Calculations on KVS2O8 in C2/m with DFT (LDA) yield a density of states within about 0.4 eV of the Fermi level of 0.288 states/eV per atom, a spin polarisation near the Fermi level of 100 % and a largest spin moment on one atom of 1.825 μB.